Computed values

We ran DD-PBE0 on HSE06 geometries on Pt replacing Ge in argutite (germanium(IV) oxide) (charge +1, spin 1/2, about D2h symmetry, nucleus: O with 2 Ge at 1.88 to 1.93 Å and 1 Pt at 1.95 Å, 1.95 Å from the atom with the most spin, mean of 4 alike) and found that its a_iso(¹⁷O) is -5.47 MHz, its ¹⁷O dipolar hyperfine coupling T (A∥ = a_iso + 2T) is -9.30 MHz, its eQV_zz/h at the ¹⁷O nucleus is 8.73 MHz and its integrated spin magnetization in the atom's Voronoi volume is 0.049 electrons. When In_P near the interface of pseudomorphic In0.5Ga0.5As on InP(001) (8.1 Å into the InP from interface 1, at a site bonded to 4 In) is calculated with TASK (remark: one site in one model; shallow levels aren't counted), the equilibrium charge state with EF = E_VBM of In0.5Ga0.5As is 1 e and the stable defect charge state at EF = EC of In0.5Ga0.5As is -1 e. When bulk AlAs (F-43m) in which 1.56% of the arsenic sites are occupied by carbon (impurity density 3.4×10²⁰ cm⁻³) (periodic array of neutral dopants, at the undoped r2SCAN lattice, no spin-orbit coupling) is calculated with LAK on r2SCAN geometries (remark: not checked against measurements), the change in VBM energy due to doping, with the host atom cores as reference is 0.037 eV, the fraction of spectral weight preserved at the valence band edge is 99 %, the proportion of the VBM wavefunction residing on C is 1.0 %, the conduction-band shift ΔEc relative to the undoped crystal, aligned at the host cores is 0.021 eV, the Bloch spectral weight of the CB edge is 99 % and the CBM weight on C is 0.4 %. When Cd replacing Ga paired with As replacing N in hexagonal gallium mononitride (charge 0, spin 1/2, about Cs symmetry, nucleus: Cd with 3 N at 2.12 to 2.13 Å and 1 As at 2.47 Å, part of the defect, 2.47 Å from the atom with the most spin) is calculated with HSE06 (remark: the isotropic part lacks core polarization), the cadmium-111 principal hyperfine constant smallest in magnitude is 110 MHz, the principal component of the ¹¹¹Cd A tensor intermediate in absolute value is 338 MHz and the ¹¹¹Cd principal hyperfine coupling of largest magnitude is 338 MHz. When the reaction Si-O + H2S → Si-SH + H-O of one molecule with one Si-O bond in amorphous SiO2 with one OH group to six Si (modelled as Si36O75H6) (at one 1.59 Å bond picked as typical, with the attacked Si bonded to 4 O, and the leaving O to 2 Si at an angle of 172° to the bond) is calculated with transition-state theory on r2SCAN+rVV10 (remark: not checked against measurements; the glass is a bond-switching model; the attacked bond doesn't fully break; no tunnelling or back reaction), the pre-exponential factor including the ZPE term at 25 °C (log10 of the value in s⁻¹) is 12.0, the log10 of the first-order rate constant in s⁻¹ at 400 °C for a molecule adjacent to the bond is -2.8, the log10(r/s⁻¹) for the per-bond rate r at 400 °C and an equilibrium gas pressure of 1 bar is -13.2, the pre-exponential factor including the ZPE term at 400 °C (log10 of the value in s⁻¹) is 12.0, the log10 of the first-order rate constant in s⁻¹ at 900 °C for a molecule adjacent to the bond is 3.5 and the log10(r/s⁻¹) for the per-bond rate r at 900 °C and an equilibrium gas pressure of 1 bar is -5.6. When Re replacing Al in Al7BN8 (space group Cm) (an ordered alloy, on the 4b site with 4 N neighbours at a mean 1.90 Å) is calculated with HSE06, the distance between Re and its nearest neighbor N in the +1 charge state is 1.94 Å, the off-center displacement of Re (charge state +1) is 0.21 Å, the distance between Re and its nearest neighbor N in the 0 charge state is 1.94 Å, the off-center displacement of Re (charge state 0) is 0.34 Å, the distance between Re and its nearest neighbor N in the -1 charge state is 2.06 Å and the off-center displacement of Re (charge state -1) is 0.32 Å. We ran HSE06 on r2SCAN geometries on an In atom (bonded to 5 O at 2.10 to 2.24 Å) in amorphous In-Ga oxide (In:Ga = 2:1) (defect-free, quenched sample 8) (remark: such values missed their lab check, which had only other elements; a learned potential made the glass) and found that its quadrupole coupling constant C_Q of ¹¹⁵In is 286 MHz. We ran detailed balance with unit sticking on rev-vdW-DF2 on Al bearing 3 N(CH3)2 ligands, adsorbed on the mixed Al–Rh-terminated (110) facet of RhAl (remark: this method missed its lab check on binding energies) and found that its log10(kd/s⁻¹) for desorption at 400 °C is -0.7. We ran r²SCAN on Na migration by the vacancy mechanism in RhSi (space group Pnma) (on Si's site, paired with a vacancy of Si, axes b < a < c) (remark: not checked against measurements; activation energies built on it missed their lab check) and found that its energy barrier for migration parallel to [010] is 1.20 eV, its upper bound on the migration barrier for three-dimensional diffusion is 2.04 eV and its peak energy of the highest impurity–vacancy exchange step, measured from the most strongly bound impurity–vacancy pair is 0.39 eV. When the ligand transfer F* + SiF3Cl → Cl* + SiF4, which hands Cl to a top Ga atom (originally bonded to 3 F and 2 O) on fluorinated β-Ga2O3(010), with 11.6 F per nm² (1.37 nm² cell) is calculated with transition-state theory on rev-vdW-DF2//r2SCAN+rVV10 (remark: r2SCAN+rVV10 missed its lab check on barriers; the barrier may be largely the molecule's release from another site; the surface is metastable, as it has a lower form), the lg(r/s⁻¹) per free surface site at 150 °C, starting from the gas at a pressure of 1 Torr is 0.5, the lg(r/s⁻¹) per free surface site at 250 °C, starting from the gas at a pressure of 1 Torr is 0.4, the lg(r/s⁻¹) per free surface site at 350 °C, starting from the gas at a pressure of 1 Torr is 0.3, the log10 k (k in s⁻¹) at 150 °C, starting from the adsorbed state is 7.3, the log10 k (k in s⁻¹) at 250 °C, starting from the adsorbed state is 8.3 and the log10 k (k in s⁻¹) at 350 °C, starting from the adsorbed state is 9.0. When a surface Mo atom (bonded to 10 Mo, and to C of the adsorbate; level with the adsorbate-free surface's top heavy atom; one of 2 alike) beside intact adsorbed NiCp2 on bare (110)-oriented molybdenum surface (coverage 0.89 per nm²) is calculated with r2SCAN on r2SCAN+rVV10 geometries (remark: partly dissociated, with a bond stretched by over 18%; at best metastable, as a reacted form is lower), the Bader effective charge of molybdenum in the ground state is 0.12 e and the final-state partial charge on Mo from Bader analysis, including the charge of the core hole is -0.33 e. We ran r2SCAN with half a core hole on an O atom (neighbours Zn at 1.97 Å (which has 4 O), Zn at 1.97 Å (4 O), Ga at 2.00 Å (5 O), Zn at 2.08 Å (4 O); 2.56 Å from the defect) at an O vacancy (charge +2; the missing O was bonded to 4 Zn; nearest metals Zn at 1.9 Å, Zn at 2.2 Å, Zn at 2.4 Å, Zn at 2.7 Å and Zn at 2.9 Å) in amorphous multicomponent oxide with In, Ga and Zn cations in a mole ratio of 1:1:2 (1 eV broadening, energy scale calibrated to ZnO's measured peak) (remark: such values missed their lab check; a learned potential made the glass) and found that its oxygen K-edge XAS onset (0.25 Mb cross-section threshold) is 531.82 eV, its spectral centroid Ec of the oxygen K-edge absorption in the range 528 to 548 eV is 538.82 eV, its oxygen K-edge absorption peak energy (1st of 2 peaks) is 535.4 eV and its hν at the 2nd of 2 O K-edge absorption maxima is 538.1 eV. When an In atom (bonded to 6 O; 3.93 Å from the defect) at an O vacancy holding one H (charge +1; as H on metal; the missing O was bonded to 1 Ga and 3 Zn; nearest metals Zn at 1.8 Å, Zn at 2.0 Å, Zn at 2.3 Å, Ga at 2.9 Å and Zn at 3.4 Å) in amorphous multicomponent oxide with In, Ga and Zn cations in a mole ratio of 2:1:3 is calculated with LAK on r2SCAN geometries (remark: such values missed their lab check, which had only other elements; a learned potential made the glass), the quadrupole coupling constant C_Q of ¹¹⁵In is -356 MHz. We ran HISS on a Ge vacancy near the interface of SiO2 on relaxed Si0.25Ge0.75(001) (4.7 Å into the Si0.25Ge0.75 from interface 2, at a site bonded to 3 Ge + 1 Si, Fermi level at the VBM of Si0.25Ge0.75, against Ge) (remark: one site in one model; includes a wider rearrangement of the stack; not checked against measurements) and found that its E_f (q = 0) is 3.83 eV. When the gas-phase dissociative electron attachment e⁻ + Co(NH2)(iPr-amd) → Co(iPr-amd) + NH2⁻ (iPr-amd: N,N'-diisopropylacetamidinato) is calculated with ωB97M-V//ωB97X-D3(BJ) (remark: not checked against measurements), the 0 K thermochemical threshold energy is 2.98 eV. When nitrogen vacancy (V_N) in the vicinity of the Si2N2O/Si(001) interface (4.3 Å into the amorphous Si2N2O from interface 1, at a site bonded to 3 Si) is calculated with TASK (remark: one site in one model; the same calculation in HSE06 missed its lab check), the +1/0 CTL with respect to the VBM of Si is 0.02 eV and the 0/-1 CTL with respect to the VBM of Si is 0.90 eV. We ran a mean-field microkinetic model on r2SCAN+rVV10//rev-vdW-DF2 (worse than guessing on published processes) on thermal ALD of TiSi2 on Si-terminated C49-TiSi2(021) (axes a < c < b) from Ti(N(CH3)2)2Cl2, then SiH4, then H2 (doses: 10 Pa for 2 s then 100 Pa for 10 s then 100 Pa for 10 s, with 5 s purges) (remark: this model missed its lab check; growth from the precursor alone may be false; the model has no sink for the precursor's carbon, so any that stays limits growth; some by-products' volatility is assumed; no growth of TiSi2, with solid Si3N4 favoured; that may be false, as this functional puts deposition too far uphill) and found that its net Si loading per cycle at T = 100 °C is 0.00 atoms/nm², its net Ti loading per cycle at T = 100 °C is 0.00 atoms/nm², its net Si loading per cycle at T = 200 °C is 0.0054 atoms/nm², its net Ti loading per cycle at T = 200 °C is 0.00 atoms/nm², its net Si loading per cycle at T = 300 °C is 0.043 atoms/nm² and its net Ti loading per cycle at T = 300 °C is 0.021 atoms/nm². When the reaction Al(N(CH3)2)I* → Al(N(CH3)2)* + I* on Al/Cu-terminated η2-CuAl(001) (axes b < c < a) is calculated with optB88-vdW//rev-vdW-DF2 (remark: the same calculation in rev-vdW-DF2 missed its lab check), the ETS − EIS, with the adsorbed reactant as initial state is 0.41 eV. We ran HSE06 ΔSCF on HSE06+D3(BJ) geometries on a Si atom (bonded to 3 O at 1.59 to 1.60 Å and 1 S at 2.33 Å; 2.6 Å from the defect's centre; 1.4 Å into the amorphous SiO2 from the interface) at an O vacancy (charge +2; 1.8 Å into the amorphous SiO2 from the interface) in a stack of a-SiO2/ML-MoS2 (remark: atoms' shifts narrowly missed their lab check; one small model of the interface; includes a wider rearrangement of the stack; the frozen core made Si's shifts 12% too large in test molecules) and found that its Si 2p BE shift (reference: mean peak position inside the amorphous SiO2, defect absent) is 0.61 eV. When a Zn atom (neighbours O at 1.93, 1.93 and 2.00 Å; H at 1.75 Å; nearest metal Ga at 2.85 Å; 1.75 Å from the defect) at an O vacancy holding one H (charge 0; as H on metal; the missing O was bonded to 3 In; nearest metals In at 1.8 Å, In at 2.0 Å, In at 2.2 Å, Zn at 3.1 Å and Zn at 3.3 Å) in underdense amorphous InGaZnO4 of density 4.75 g/cm³ is calculated with r²SCAN (remark: a learned potential made the glass; it may ionize in a larger cell; this form is never the stable one in HSE06), the s-orbital spin population in the atom's PAW sphere is 0.013 electrons, the p-projected spin density integrated over the atomic PAW sphere is 0.020 electrons and the d-projected spin population within the atomic PAW sphere is 0.008 electrons. When an isolated Ni adatom on W(110) under 1.5% biaxial tensile strain is calculated with PBEsol (remark: not checked against measurements), the hopping diffusion barrier E_hop along the lowest-barrier direction is 0.501 eV. We ran HSE06 on Os replacing Mg in MgO (magnesium monoxide) (space group Fm-3m) (net spin 2 μB at charge +2 and 1 μB at charge +1) (remark: the carrier changes its orbital on the way; such barriers missed their lab check, and real ones can be far lower) and found that its Marcus activation energy for electron capture by the defect in charge state +2 is 1.76 eV and its activation barrier for capture of a hole at charge +1, Marcus model is 0.38 eV. We ran r²SCAN on a Ga atom (with a share of the trapped electrons; neighbours O at 1.86, 1.90 and 1.98 Å; nearest metal Ga at 2.48 Å; 3.52 Å from the defect) at interstitial H (charge -1; as a hydroxyl; nearest metals Ga at 2.4 Å, Ga at 2.5 Å, In at 2.6 Å, Ga at 3.0 Å and Ga at 3.1 Å) in a-InGaO (In:Ga = 1:5) (remark: such values missed their lab check; a learned potential made the glass; metals trap two of the electrons, and in HSE06 such forms are almost never as stable as charge +1) and found that its C_Q(⁷¹Ga) is 25.1 MHz and its electric field gradient asymmetry parameter is 0.76. We ran PBEsol on a Ni adatom on V(110) (remark: the same calculation in r2SCAN+rVV10 missed its lab check on metal adatoms) and found that its Eb of the adatom relative to the free atom (negative = bound) is -5.422 eV.